Compound	System	Functional	Reactant Au-N distance to the leaving group [angstrom]	Total bond order to the leaving ligand (Wiberg-Mayer analysis)	Relaxed force constant of the bond that breaks [N/m]	net Bader charge on the leaving group in the reactant [e]	Electronic dissociation energy with fragments kept at their geometries in the reactant [kJ/mol]
the gas-phase reaction AuMe3(NMe3) → AuMe3 + NMe3	-	PBE0-D3(BJ)	2.253	0.21	105	0.19	141
gas-phase reaction AuMe(py) → AuMe + pyridine	py: pyridine	PBE0-D3(BJ)	2.114	0.28	146	0.15	139